Calculated properties

Calculations on Li₂VTeO₆ in Pnn2 with r2SCAN meta-GGA yield an average Bader charge of Li of 0.91 e, an average Bader charge of V of 2.23 e, an average Bader charge of Te of 3.42 e and an average Bader charge of O of -1.24 e. With r2SCAN meta-GGA, we obtain for Nb₄AlSnC₂ in P6̄m2 an average Bader charge of Nb of 1.17 e, an average Bader charge of Al of -0.31 e, an average Bader charge of Sn of -0.64 e and an average Bader charge of C of -1.86 e. Calculations on SrIrGa in P4/nmm with r2SCAN meta-GGA yield an average Bader charge of Sr of 1.31 e, an average Bader charge of Ir of -1.09 e and an average Bader charge of Ga of -0.22 e. With r2SCAN meta-GGA, we obtain for KHgF₂ in Pm an average Bader charge of K of 0.89 e, an average Bader charge of Hg of 0.67 e and an average Bader charge of F of -0.78 e.